Calculations on neutral antisite Ir on the Ti sublattice in LaTi$_2$Ir$_2$ in I4/mmm, No. 139 (cell size N$_{atoms}$ = 25) with DFT (r2SCAN) yield a mean outward relaxation of the nearest neighbours around the defect of 0.139 angstrom and a largest displacement of a host atom of 0.141 angstrom. With DFT (r2SCAN), we obtain for a neutral vacancy on the Ga sublattice (next to 2 As, 1 P and 1 Sb) in ordered GaP$_{0.25}$As$_{0.5}$Sb$_{0.25}$ in Amm2, No. 38 (cell size N$_{atoms}$ = 32) a mean outward relaxation of the nearest neighbours around the defect of -0.239 angstrom and a largest displacement of a host atom of 0.698 angstrom.